First-principles data

Crystal, Space group, System, Method, Result
AgCd2AlSe4, No. 121, -, DFT-HSE06, lattice constant a 6.086 Å; cell parameter along the c axis 11.61 Å; density 5.219 g cm⁻³; avg. NN distance rNN 2.500 Å; smallest interatomic separation 2.401 Å
Cr2MoVO6, No. 146, "Cr-site Sb (Sb_Cr) (site 2 of 2), 1 in 8", DFT-PBEsol, lattice constant a 4.839 Å; cell parameter along the c axis 14.62 Å; avg. dopant–NN distance (6 neighbors) 2.210 Å; atomic volume change ΔΩ/Ω0 4.434 %
CsLaSTe, No. 160, -, DFT-HSE06, lattice constant a 4.519 Å; cell parameter along the c axis 25.58 Å; density 4.751 g cm⁻³; avg. NN distance rNN 3.195 Å; smallest interatomic separation 2.946 Å
NbMoSe3Te, No. 164, "Se-site S (SSe) (site 3 of 3), 1 in 18", r2SCAN+rVV10, lattice constant a 3.431 Å; cell parameter along the c axis 26.59 Å; avg. dopant–NN distance (3 neighbors) 2.436 Å; atomic volume change ΔΩ/Ω0 -0.498 %